{"formula": "Ti₂ZrScSb₂", "sg": "I4mm, No. 107", "xc": "HSE06", "volume [Å³ per atom]": 20}